Simulation summary

Crystal  Space group  System  Functional  Remark  Result
(10-10)-oriented AlN whose outermost Al atoms each carry one NH2 and whose outermost N atoms each carry one H  -  N atom (in C6H18HfN3; bonded to 2 C and Hf; one of 3 alike) of the adsorbed product of the step N-H* + Hf(NMe2)4 → N-Hf(NMe2)3* + HNMe2, surface coverage 1.08 nm⁻²  r2SCAN ΔSCF on r2SCAN+rVV10 geometries  its lab check passed, but had no case like this; the product may have lower forms  core-level N 1s binding energy (from the vacuum level of the adsorbate-free surface, calibrated to one measured line) 401.40 eV; core-level N 1s binding-energy shift (relative to the substrate's own line) 0.53 eV; initial-state part of the N 1s shift (relative to the substrate's own line) 0.03 eV; final-state (screening) part of the N 1s shift (relative to the substrate's own line) 0.50 eV
bromellite (BeO)  -  oxygen–beryllium divacancy (VO–VBe), charge -2, atom: O with 3 Be at 1.54 to 1.55 Å, 1.8 Å from the defect  r2SCAN  leaves out electrons in basins with no nucleus  Bader charge of O (ground state) -1.69 e; change in the Bader charge of O (from the perfect crystal) 0.03 e
bare Cu(111) slab  -  reaction HfCp(NMe2)3 → C11H22HfN3* + H* (by C-H scission; HfCp(NMe2)3 = (cyclopentadienyl)tris(dimethylamido)hafnium) at a full inhibitor layer of iodoethane (bound by EtI → C2H5* + I*; 2.7 per nm²), less one molecule per cell,, 1.48 nm² periodic slab, gas held at 10 Pa  transition-state theory on optB88-vdW//r2SCAN+rVV10  not checked against measurements; with estimated vibrations  Arrhenius activation energy of the reaction from the adsorbed state (250 °C) 0.58 eV; log10 of the rate constant of the reaction from the adsorbed state in s⁻¹ (250 °C) 7.1; log10 of the reaction probability per collision (250 °C) -1.1
am-HfO2 with a surface OH concentration of 6.7 per nm²  -  C atom (bonded to 2 H, C and S) of intact adsorbed HexSH, surface coverage 0.84 nm⁻²  r2SCAN on r2SCAN+rVV10 geometries  one small patch, and a learned potential made the glass  Bader charge of C (ground state) -0.05 e; Bader charge of C (with the core hole, counting its charge) -1.08 e; adsorbate's gain of Bader electrons with the core hole (which overstates the charge transfer) 0.14
gaseous TaCl4(NEtMe)  -  name: tetrachloro(ethylmethylamido)tantalum  binary-encounter-Bethe (BEB) theory on Hartree-Fock orbitals with an ωB97M-V threshold  not checked against measurements; Hartree-Fock's electronic state may differ from DFT's  total electron-impact ionization cross section at 10 eV 0.0375 Å²; total electron-impact ionization cross section at 12 eV 0.353 Å²; total electron-impact ionization cross section at 15 eV 2.45 Å²; total electron-impact ionization cross section at 20 eV 8.30 Å²; total electron-impact ionization cross section at 30 eV 16.6 Å²; total electron-impact ionization cross section at 50 eV 23.7 Å²
bare Ru(0001)  -  reaction Ru(tmm)(CO)3 → Ru(tmm)(CO)2* + CO* (Ru(tmm)(CO)3 = tricarbonyl(trimethylenemethane)ruthenium) at a full inhibitor layer of thiophene (bound by thiophene → C4H4S*; 2.5 per nm²), 1.57 nm² cell, gas at 10 Pa  transition-state theory on r2SCAN+rVV10  not checked against measurements; an unconfirmed saddle; the product can fall back, so it assumes a further step that takes 1 s; with estimated vibrations  log10 of the net rate per site in s⁻¹, ignoring competing reactions (150 °C) 2.2; log10 of the net rate per site in s⁻¹, ignoring competing reactions (250 °C) 1.4; log10 of the net rate per site in s⁻¹, ignoring competing reactions (350 °C) -0.6
neutral Ge–Si bond hydrolysis in GeH(SiH3)F–SiH3 (SiGe cluster model) in water  -  +3 explicit H2O, pure H2O, associative  LC-ωPBE-D3(BJ)/SMD//B3LYP-D4  this method missed its lab check; the change with temperature is unreliable; ωB97M-V's barriers for Ge and SiGe are far above those from measured etch rates  log10 of the Eyring rate per bond in s⁻¹ (80 °C, in pure water) -13.5; log10 of the Eyring rate per bond in s⁻¹ (160 °C, in pure water) -10.0
CH3N(CH3)CH2C(CH3)O on Ni/Si-terminated NiSi(111) with 10.4 preadsorbed O atoms/nm²  -  slab cell with a surface area of 1.16 nm²  RPBE//rev-vdW-DF2  the same calculation in rev-vdW-DF2 missed its lab check on clean surfaces; the surface itself rearranges; the layer rearranges into a lower form than its reference; the layer has a lower arrangement that the search missed; the search may have missed a lower arrangement of the layer; may include a further rebuilding of the surface  adsorption energy (negative if bound) -1.34 eV; change in adsorption energy from the clean surface (positive if weaker) -0.36 eV
polar orthorhombic (Pca21) HfO2 with Ni on 6.25% of the cation sites and compensating vacancies on 3.12% of the O sites  -  zero stress, one Hf30Ni2O62 special quasirandom structure (SQS)  PBEsol  not checked against measurements  lattice constant a 5.208 Å; lattice constant b 5.015 Å; lattice constant c 5.055 Å
low-cristobalite SiO2 (101) facet terminated by single silanols at 4.9/nm²  -  N atom (in C9H24HfN3O3; bonded to 2 C and Hf; one of 3 alike) of the adsorbed product of the step O-Hf(NEtMe)3* + O3 → O-Hf(NEtMe)2(NMeCHMe-OOOH)* (earlier: Hf(NEtMe)4 binds at O-H and loses NEtMe as HNEtMe), surface coverage 0.61 nm⁻²  PBEsol ΔSCF on r2SCAN+rVV10 geometries  not checked against measurements; the product may have lower forms  core-level N 1s binding-energy shift (relative to N bonded to 2 C and Hf in gaseous Hf(NEtMe)4) 0.12 eV
N_O defect in melt-quenched amorphous InGaZnO4 (quench rate: 270 K/ps)  -  mean value over the sites  HISS  a learned potential made the glass; not checked against measurements, and a related check on crystals missed; a single hole may be bound too weakly  effective correlation energy U 0.13 eV
free-standing (011) slab of polar orthorhombic (Pca21) Hf0.5Zr0.5O2 with 8 cation layers  -  c as the polar axis, Hf layers alternating with Zr layers, each surface carrying 1 adsorbed NH3 per 37 Å²  r2SCAN+rVV10  not checked against measurements; it may have no barrier to the lower form; sensitive to the arrangement of H; only metastable; the k-mesh can miss a band edge  electron affinity (from the bulk band edge, polarization's positive face) 0.97 eV; electron affinity (from the bulk band edge, polarization's negative face) 3.04 eV
the gas-phase reaction AsH2(hmds) → AsH + SiMe3(NHSiMe3)  -  hmds: bis(trimethylsilyl)amido  ωB97M-V//PBE0-D3(BJ)  not checked against measurements; the products need a change of spin  activation enthalpy at 298 K (one step) 186.1 kJ/mol; Gibbs energy of activation at 298 K and 1 bar (one step) 185 kJ/mol; Gibbs energy of activation at 500 K and 1 bar (one step) 185 kJ/mol; Gibbs energy of activation at 700 K and 1 bar (one step) 186 kJ/mol
clean TiSi2(001) with the C54 structure  -  reaction butanal → C4H7O* + H* (by C-H scission), 1.57 nm² periodic slab, gas held at 10 Pa  transition-state theory on r2SCAN+rVV10  this method missed its lab check on sticking probabilities; assumes that the H is carried off; other bonds change too; the adsorbed molecule has a nearly broken bond; the slab has a lower form  log10 of the net rate per site in s⁻¹, ignoring competing reactions (150 °C) 4.1; log10 of the net rate per site in s⁻¹, ignoring competing reactions (250 °C) 4.4; log10 of the net rate per site in s⁻¹, ignoring competing reactions (350 °C) 4.4; log10 of the net rate per site in s⁻¹, ignoring competing reactions (450 °C) 4.4
4H-SiC  P63mc, no. 186  Au-for-Si substitution (AuSi), ground-state structure at each charge state q  HSE06  it may have changed its form; not checked against measurements  transition level above the valence band top at +2% biaxial strain in the (001) plane (+1/0) 0.448 eV
Y/Ta co-substituted Pca2₁ HfO2 (Y on 12.5% of cation sites, Ta on 12.5% of cation sites)  -  stress-free boundary conditions, one quasirandom Hf24Y4Ta4O64 simulation cell, whole-cell polarization switching that swaps polar and spacer layers  r2SCAN  the same calculation in r2SCAN+rVV10 missed its lab check; another path to the same state is lower; real films switch at far lower fields  intrinsic coercive field from the path's steepest slope (forward) 10.9 MV/cm; intrinsic coercive field from the path's steepest slope (backward) 19.0 MV/cm
gaseous MoO2Cl2(NHMe2)⁺  -  doublet, in loosely held pieces, cation of: dichloro(dimethylamine)dioxomolybdenum  ωB97X-D3(BJ)  -  Hirshfeld spin population on each Cl atom 0.00
amorphous In-Ga-Zn-O (In:Ga:Zn = 1:3:2)  -  Ga atom (with a share of the trapped electrons; neighbours O at 1.86, 1.87 and 1.89 Å; nearest metal Ga at 2.40 Å; 2.95 Å from the defect) at interstitial H (charge -1; as a hydroxyl; nearest metals Zn at 2.6 Å, In at 2.6 Å, In at 2.7 Å, Ga at 3.0 Å and Ga at 3.1 Å)  LAK ΔSCF on r2SCAN geometries  not checked against measurements; a learned potential made the glass; metals trap two of the electrons, and in HSE06 such forms are almost never as stable as charge +1; without the cell's charged background, about 0.2 eV higher per unit of positive charge  core-level Ga 2p binding-energy shift (relative to its element's mean in the defect-free film) -0.64 eV
CH3C(CH)(CH3)NH2 adsorbed on the Co (0001) facet  -  -  rev-vdW-DF2  -  shortest bond from adsorbate C to surface Co 1.94 Å; shortest bond from adsorbate H to surface Co 1.83 Å; shortest bond from adsorbate N to surface Co 2.08 Å; C-H bond length within the adsorbate 1.16 Å; C-C bond length within the adsorbate 1.54 Å; C-N bond length within the adsorbate 1.52 Å
O vacancy in amorphous Al2O3 stack with TiN(001) electrodes and 5.2 extra O per nm²  -  distance to the outermost electrode plane 5.9 Å, interface 2, in am-Al2O3, coordination 3 Al, sheet density 8.6×10¹³ cm⁻²  HSE06  one site in one model  charge state at the electrode's Fermi level 2 e; number of Bader electrons that the electrode gains from the defect 0.80; shortest distance across the vacancy, Al-Al 4.30 Å
reaction Al(C2H5)3(g) + Ni(CO)4(g) → NiAl(s) + 3 C2H4(g) + 4 CO(g) + 3/2 H2(g)  -  -  r2SCAN+rVV10//rev-vdW-DF2  this method missed its lab check, putting depositions too far uphill  electronic reaction energy 4.59 eV; reaction free energy with each gas at 1 bar (200 °C) -0.10 eV; reaction free energy with each gas at 1 bar (300 °C) -0.95 eV; reaction free energy with each gas at 1 bar (400 °C) -1.79 eV
gas-phase reaction Mn(EtCp)2 + H2O → Mn(EtCp)(OH) + EtCpH  -  -  transition-state theory on r2SCAN-D4//PBE0-D3(BJ)  not checked against measurements; a ground state's spin is unsure; the products need a change of spin; the barrier from the reactants' complex may be much higher  log10 of the rate per molecule in s⁻¹ under 100 Pa of the co-reactant (200 °C) -11.1; log10 of the rate per molecule in s⁻¹ under 100 Pa of the co-reactant (300 °C) -8.7; log10 of the rate per molecule in s⁻¹ under 100 Pa of the co-reactant (400 °C) -7.0
antiparallel bilayer of HfSe2 on GaSe sliding from AbbA BaC to AbbA CbA stacking  -  bottom-up stacking notation, uppercase anions, strained into a commensurate 1×1 cell  LDA  not checked against measurements; the LDA lacks long-range dispersion  interlayer binding energy (in AbbA CbA stacking) 11.69 meV/Å²
hydroxylated anatase TiO2(001) at a terminal OH coverage of 4.7 nm⁻²  -  O atom (in C9H21O3Ti; bonded to C and Ti; accepting an H bond from O; one of 3 alike) of the adsorbed product of the step O-H* + Ti(OiPr)4 → O-Ti(OiPr)3* + iPrOH, surface coverage 0.78 nm⁻²  r2SCAN ΔSCF on r2SCAN+rVV10 geometries  its lab check passed, but had no case like this; the real surface's full reconstruction is left out; the product may have lower forms  core-level O 1s binding energy (from the vacuum level of the adsorbate-free surface, calibrated to one measured line) 536.22 eV; core-level O 1s binding-energy shift (relative to the substrate's own line) 0.57 eV; initial-state part of the O 1s shift (relative to the substrate's own line) -0.45 eV; final-state (screening) part of the O 1s shift (relative to the substrate's own line) 1.02 eV